## C10H8Dy2N4O14S in C2/c, O vacancy, site 8f at 0.24 0.4 0.68
r2SCAN+rVV10 with HSE06 band edges results
remark: further charges may be stable; 4f levels left out
transition level above valence band (+2/0): 1.75 eV
transition level below conduction band (+2/0): 2.77 eV